Crystal & Space group & System & Functional & Remark & Result \\
\hline
ordered SnSe$_{1.5}$Te$_{0.5}$ & P$\bar{6}$m2, No. 187 & - & DFT (LDA) & doubtful & average DOS within approximately ±0.4 eV of the Fermi level 0.465 states/eV per atom \\
Nb11Os & Immm & at 12 GPa & DFT (r2SCAN) & - & average DOS within approximately ±0.4 eV of the Fermi level 0.995 states/eV per atom \\
yttrium cobalt germanide Y$_{2}$Co$_{3}$Ge & R$\bar{3}$m, No. 166 & - & DFT-PBEsol & - & average DOS within approximately ±0.4 eV of the Fermi level 1.121 states/eV per atom; Voigt–Reuss–Hill shear modulus 50.09 GPa; E$_{VRH}$ 134.1 GPa; elastic stiffness constant C$_{11}$ 234.8 GPa; elastic stiffness constant C$_{12}$ 74.71 GPa; elastic stiffness constant C$_{13}$ 101.2 GPa \\
Mg-Cd-Zn-Sn compound Mg$_{5}$CdZn$_{4}$Sn$_{2}$ & I4/mmm, No. 139 & under biaxial strain of +2.4% in the (001) plane, other dimensions fixed & DFT (LDA) & - & average DOS within approximately ±0.4 eV of the Fermi level 0.355 states/eV per atom \\
barium strontium lanthanum oxide Ba$_{2}$SrLaO$_{4}$ & C2/m, No. 12 & - & DFT-PBEsol & - & average DOS within approximately ±0.4 eV of the Fermi level 0.225 states/eV per atom; Voigt–Reuss–Hill shear modulus 48.93 GPa; E$_{VRH}$ 125.1 GPa; maximum zone-centre phonon frequency ω$_{max}$ of the modelled cell 372.6 cm^-1; mixing enthalpy with respect to C2/m Ba$_{3}$LaO$_{4}$ and C2/m Sr$_{3}$LaO$_{4}$ -8.823 meV/atom; ν$_{H}$ 0.278 \\
Sc-Co-Ni-Zn compound Sc$_{6}$CoNi$_{3}$Zn$_{2}$ & I4mm, No. 107 & - & DFT-PBEsol & - & average DOS within approximately ±0.4 eV of the Fermi level 0.695 states/eV per atom \\
lanthanum aluminum selenide La$_{2}$Al$_{2}$Se & C2/m, No. 12 & - & PBEsol+D3(BJ) & - & average DOS within approximately ±0.4 eV of the Fermi level 0.439 states/eV per atom \\
gold silver indium antimonide Au$_{2}$Ag$_{8}$InSb & C2/m, No. 12 & under 5 GPa & HSE12 & doubtful & average DOS within approximately ±0.4 eV of the Fermi level 0.191 states/eV per atom \\
Ta2Sn2S7Se & P3m1 & +1.5% uniaxial strain along [11-20], other dimensions held & DFT (LDA) & - & average DOS within approximately ±0.4 eV of the Fermi level 0.329 states/eV per atom \\
VCrSe2 & P-4m2 & - & vdW-DF-C09 & - & average DOS within approximately ±0.4 eV of the Fermi level 0.286 states/eV per atom \\
Ag$_{4}$SiGeSe$_{6}$ & Cm, No. 8 & lattice parameters set to Ag$_{4}$SiGeS$_{6}$ values & DFT-PBEsol & - & average DOS within approximately ±0.4 eV of the Fermi level 0.118 states/eV per atom \\
A15 Nb$_{3}$Pt & Pm$\bar{3}$n, No. 223 & - & vdW-DF-cx & - & average DOS within approximately ±0.4 eV of the Fermi level 1.100 states/eV per atom \\
V-Ni-Ga compound VNi$_{2}$Ga$_{3}$ & P4/mmm, No. 123 & - & SG4 & - & average DOS within approximately ±0.4 eV of the Fermi level 0.523 states/eV per atom \\
Nb-Rh compound Nb$_{3}$Rh & Pm$\bar{3}$n, No. 223 & - & hybrid DFT (HSE06) & - & average DOS within approximately ±0.4 eV of the Fermi level 0.500 states/eV per atom \\
BaZnF5 & C2/c & - & optB88-vdW & - & average DOS within approximately ±0.4 eV of the Fermi level 1.003 states/eV per atom \\
L12 VCo$_{3}$ & - & - & DFT (LDA) & - & average DOS within approximately ±0.4 eV of the Fermi level 1.030 states/eV per atom \\
Rh-Pb compound RhPb$_{2}$ & Fm$\bar{3}$m, No. 225 & - & DFT (r2SCAN) & doubtful & average DOS within approximately ±0.4 eV of the Fermi level 0.530 states/eV per atom \\
tantalum vanadium nitride Ta$_{2}$VN$_{3}$ & P6$_{3}$/mmc, No. 194 & - & BEEF-vdW & - & average DOS within approximately ±0.4 eV of the Fermi level 0.401 states/eV per atom \\
HfSeTe & P3m1, No. 156 & - & rVV10 & - & average DOS within approximately ±0.4 eV of the Fermi level 0.232 states/eV per atom; maximum zone-centre phonon frequency ω$_{max}$ of the modelled cell 192.3 cm^-1 \\
Tb-Y-Au-Zn compound TbY$_{2}$AuZn$_{2}$ & P$\bar{3}$m1, No. 164 & - & hybrid DFT (HSE06) & - & average DOS within approximately ±0.4 eV of the Fermi level 0.566 states/eV per atom; spin polarisation near the Fermi level 6.25 %; largest single-site spin moment (m$_{max}$) 6.157 μ_B \\
tantalum zirconium nitride Ta$_{2}$ZrN$_{3}$ & P6$_{3}$/mmc, No. 194 & - & DFT (r2SCAN) & - & average DOS within approximately ±0.4 eV of the Fermi level 0.354 states/eV per atom \\
Hf-Ta-Nb compound HfTa$_{2}$Nb$_{2}$ & P$\bar{1}$, No. 2 & - & DFT (LDA) & - & average DOS within approximately ±0.4 eV of the Fermi level 1.362 states/eV per atom \\
TiSn$_{3}$S$_{6}$Te$_{2}$ & P3m1, No. 156 & -1.5% uniaxial strain parallel to [11$\bar{2}$0] & mTASK & - & average DOS within approximately ±0.4 eV of the Fermi level 0.179 states/eV per atom \\
Sr$_{4}$Pd$_{4}$Sb$_{3}$As & Imm2, No. 44 & - & optB88-vdW & doubtful & average DOS within approximately ±0.4 eV of the Fermi level 0.720 states/eV per atom \\